Calculated properties

According to r²SCAN, Ba$_7$Pt$_2$Au$_2$In [I4/mmm, tetragonal] has a states at Fermi level with spin-orbit coupling of 0.70 per eV per atom.
At the r²SCAN level, Hf2NbSn [P4/mmm] shows a states at Fermi level with spin-orbit coupling of 0.64 per eV per atom.
According to r2SCAN+rVV10, Sb$_3$O$_2$S$_3$ [I4/mmm, tetragonal] has a states at Fermi level with spin-orbit coupling of 0.018 per eV per atom.
According to r²SCAN, MgPd$_6$Au$_5$ [Cmmm, orthorhombic] has a states at Fermi level with spin-orbit coupling of 0.30 per eV per atom.
According to r²SCAN, HfTi$_2$Ir [Immm, orthorhombic] has a states at Fermi level with spin-orbit coupling of 0.71 per eV per atom and a cohesive energy with spin-orbit coupling of 6.03 eV/atom.
At the r²SCAN level, NiAgSb4 [P21/c] shows a states at Fermi level with spin-orbit coupling of 0.53 per eV per atom.
At the r²SCAN level, ScMnRhPt [F-43m] shows a states at Fermi level with spin-orbit coupling of 0.32 per eV per atom and a cohesive energy with spin-orbit coupling of 5.31 eV/atom.
At the r2SCAN+rVV10 level, BaPd2Bi2 [I4/mmm] shows a states at Fermi level with spin-orbit coupling of 0.41 per eV per atom.
At the r²SCAN level, Pd$_2$Pt$_3$Ga$_8$ [Cmmm, orthorhombic] shows a states at Fermi level with spin-orbit coupling of 0.37 per eV per atom.
At the r²SCAN level, YbPdZn [Pnma, orthorhombic] shows a states at Fermi level with spin-orbit coupling of 1.49 per eV per atom.
At the r²SCAN level, AgAuP4 [Cmmm] shows a states at Fermi level with spin-orbit coupling of 0.24 per eV per atom.
According to r²SCAN, CaLaPd$_2$Pt$_6$B$_2$ [P6/mmm, hexagonal] has a states at Fermi level with spin-orbit coupling of 0.34 per eV per atom.
At the r²SCAN level, HfRh$_5$P [P4/mmm, tetragonal] shows a states at Fermi level with spin-orbit coupling of 0.53 per eV per atom and a cohesive energy with spin-orbit coupling of 5.89 eV/atom.
According to r²SCAN, Sc3HfAs4 [Cmmm] has a states at Fermi level with spin-orbit coupling of 0.22 per eV per atom.
According to r²SCAN, Ta2CrFe [P4/mmm] has a states at Fermi level with spin-orbit coupling of 0.69 per eV per atom and a cohesive energy with spin-orbit coupling of 5.79 eV/atom.
According to r²SCAN, Mg2MnPt3 [Cmmm] has a states at Fermi level with spin-orbit coupling of 0.22 per eV per atom and a cohesive energy with spin-orbit coupling of 4.49 eV/atom.